Calculated properties

| formula | case | functional | remark | minimum removal energy over the sites sampled, any ligands coming from the surface [eV] |
|---|---|---|---|---|
| α-quartz SiO$_{2}$(0001) with 9.7 F per nm², after adsorption of 4.2 HF per nm² | removal of one surface atom as SiF4(g), 1.44 nm² surface cell | rev-vdW-DF2//r2SCAN+rVV10 | not checked against measurements; a rebuilt layer, which a real surface needn't reach; an upper bound | 0.59 |
| initially bare Si0.5Ge0.5(100), with buckled dimers (p(2×2)), after adsorbing 6.5 HF per nm² | removal of one surface atom as GeH(g), 1.23 nm² cell | RPBE//r2SCAN+rVV10 | not checked against measurements; a rebuilt layer, which a real surface needn't reach; an upper bound; one random arrangement of the alloy | 3.79 |